DFT results

DFT (r2SCAN) gives the (100) Ag5F3Br2 surface (C2/m) (film thickness 15.4 Å) a calculated smallest direct gap of 0.548 eV.
EV93 gives NbNi3 (R-3m) a density of states within about 0.4 eV of the Fermi level of 0.857 states/eV per atom.
DFT (PBEsol) predicts that La2Al2PbGe3 (P3m1) has a volume of 24 Å³ per atom.
DFT (PBEsol) predicts that neutral Se on the S site in ordered Cd0.4Zn0.6S0.2Se0.8 (C2) (40-atom supercell, referenced to the pure elements) has a defect formation energy of 0.2 eV.